First-principles data

r2SCAN+SOC predicts that Hf2TiS6 (C2/m, No. 12) (remark: The undoped crystal's own electrons and holes change the coefficient by 10 μV/K or more up to 10¹⁸ per cm³ at 600 K and up to 10¹⁹ at 900 K, and the second set's often at heavier doping and lower temperature too. Those values hang on the gap, and on giving electrons and holes the same relaxation time. r2SCAN usually makes a gap too narrow. HSE06 gives these bands a gap of 1.28 eV) has a thermopower S (undoped, best-conducting direction, 300 K) of 1093 μV/K and a 300 K undoped thermopower along the axis of second-highest σ of -994 μV/K.

r2SCAN with HSE06 band edges predicts that interstitial H in Ba6Sc2Al4O15 (P2/c) (in the growth that favours it most) (remark: further charges may be stable) has a formation energy ΔEf with the Fermi level at the center of the bandgap of 0.58 eV.